We ran PET-OMat-S (machine-learned potential) on Mg6Te5Se (C2/m) and found that its E_form is -0.9 eV/atom. We ran hybrid DFT (HSE06) on Hf2Ni2AlSb (I-42d) (remark: doubtful: it includes the strain energy of another functional's geometry) and found that its E_form is -0.8 eV/atom. We ran hybrid DFT (HSE06) on KCl2 (C2/m) and found that its E_form is -1.4 eV/atom. We ran r2SCAN+rVV10+SOC on TlAt (thallium astatide) (Fm-3m) and found that its E_form is -0.4 eV/atom. When post-titanite CaGe2O5 is calculated with r2SCAN+rVV10, the E_form is -2.4 eV/atom. We ran vdW-DF3-opt2 on Ta3MoSi2 (Fmm2) (remark: doubtful: it includes the strain energy of another functional's geometry) and found that its E_form is -0.5 eV/atom. We ran PET-MAD-S 1.6+D3(BJ) (machine-learned potential) on LiCdI3 (C2/m) and found that its E_form is -1.2 eV/atom. When TaWMo2P4 (P3m1) is calculated with DFT-PBEsol, the E_form is -0.8 eV/atom. We ran DFT (r2SCAN) on MnCr2TeO8 (Cmmm) (remark: not the ground state) and found that its E_form is -1.9 eV/atom. When NaAlPo2 (I4/mcm) is calculated with PET-MAD-S 1.6+D3(BJ) (machine-learned potential), the E_form is -0.6 eV/atom. When In2GaP2As (P-3m1) is calculated with DFT-PBEsol, the E_form is 0.0 eV/atom. When K2SrCr2O8 (R-3m) is calculated with hybrid DFT (HSE06), the E_form is -2.0 eV/atom. We ran PET-OMat-S (machine-learned potential) on Rh3Ga2Al2 (R-3m) and found that its E_form is -0.8 eV/atom. When CaHgI2 (R-3m) is calculated with hybrid DFT (HSE06), the E_form is -1.4 eV/atom. When Pb3SnS2Se2 (P4/mmm) is calculated with DFT (r2SCAN), the E_form is -0.6 eV/atom. We ran DFT (r2SCAN) on Ta2Nb3Fe (Cm) and found that its E_form is 0.0 eV/atom. We ran DFT (r2SCAN) on La2CuNiRu2Ge4 (C222) and found that its E_form is -0.6 eV/atom. When BaSr2LaIn4 (I4/mmm) is calculated with SevenNet-0 (machine-learned potential), the E_form is -0.5 eV/atom. We ran DFT-PBEsol on La2NiSb (Pnma) and found that its E_form is -0.8 eV/atom. When Ag2F5 (C2/c) is calculated with hybrid DFT (HSE06) (remark: doubtful: it includes the strain energy of another functional's geometry), the E_form is -0.9 eV/atom. When AuCu2InSn4 (P-3m1) is calculated with DFT (LDA) (remark: doubtful: it includes the strain energy of another functional's geometry), the E_form is 0.0 eV/atom. When SrZrN2 (Imma) is calculated with r2SCAN-L (remark: doubtful: it includes the strain energy of another functional's geometry), the E_form is -1.3 eV/atom. We ran TM on Fe4AsPO11 (P1) (remark: not the ground state; doubtful: it includes the strain energy of another functional's geometry) and found that its E_form is -1.4 eV/atom. We ran DFT (r2SCAN) on BaSrSnS4 (P21/m) and found that its E_form is -1.7 eV/atom. When Sr2Ni3 (Cmce) is calculated with DFT (LDA), the E_form is 0.0 eV/atom. We ran MACE-MPA-0 (machine-learned potential) on Zr3SnO8 (Immm) and found that its E_form is -3.0 eV/atom. When a sheet of NbW4S8Se2 (Cm) (1 layer) is calculated with r2SCAN+rVV10, the E_form is -0.9 eV/atom. We ran optB88-vdW on Pt3Ag2 (I4/mmm) (remark: doubtful: it includes the strain energy of another functional's geometry) and found that its E_form is 0.0 eV/atom. We ran DFT (r2SCAN) on Au2ZnAl2 (Pmmn) and found that its E_form is -0.4 eV/atom. When Pt7Cu5 (P4mm) is calculated with AM05 (remark: doubtful: it includes the strain energy of another functional's geometry), the E_form is -0.1 eV/atom. We ran vdW-DF-C09 on SrCa3Pt2Pd (R3m) and found that its E_form is -0.8 eV/atom. When PtI3 (platinum triiodide) (C2/c) is calculated with rSCAN (remark: doubtful: it includes the strain energy of another functional's geometry), the E_form is -0.4 eV/atom. Experimentally, PtI3 (phase not stated) has a formation enthalpy of -36.4 kJ/mol (298 K).